{"compound": "wurtzite GaN", "system": "P_N-Mn_Ga, charge +2, spin 1, about C3v symmetry, nucleus: Ga with 4 N at 1.93 to 1.95 Å, 5.77 Å from the atom with the most spin, mean of 6 alike", "method": "DFT-HSE06", "remark": "the isotropic part lacks core polarization", "⁶⁹Ga A-tensor eigenvalue of least magnitude [MHz]": 1.78, "intermediate-magnitude principal value of the ⁶⁹Ga hyperfine tensor [MHz]": 1.87, "⁶⁹Ga A-tensor eigenvalue of largest magnitude [MHz]": 2.20}